First-principles data

## ordered Ge1.5Si1.5N4 in P-6
r2SCAN results
remark: without LO-TO splitting
top zone-centre optical mode: 1003 cm-1

## ZrBr2, 2D sheet, fixed ZrI2 cell
LDA results
theoretical E_g^dir: 0.356 eV

## ordered Ga0.375Al0.625N in Cm, (001) in-plane biaxial strain of -1.5%
HSE06@PBE results
theoretical band gap E_g: 4.72 eV

## ZrVS4 in P-3m1, (0001) in-plane biaxial strain of +1%
PBE+D3(BJ) results
a-axis length: 3.482 Å
lattice constant c: 11.05 Å
ρ: 3.869 g/cm^3
nearest-neighbor distance averaged over all atoms: 2.468 Å
shortest Zr–neighbor distance in the first coordination shell: 2.528 Å
longest Zr bond length in the first coordination shell: 2.528 Å

## YScGaN3 in Pm
MACE-MPA-0 (machine-learned potential) results
remark: without LO-TO splitting
top zone-centre optical mode: 588 cm-1

## ordered Ge0.5Si0.5OS in C2
PBEsol results
lowest zone-centre optic mode frequency (negative when imaginary): 69.90 cm-1

## K3CdFe2F9 in P4/mmm
PBE+U results
magnetization M: 0.00 μB per atom

## Zn2Cd2SeTe3 in C2
optB86b-vdW results
hole effective mass (harmonic mean over directions): 0.159 mₑ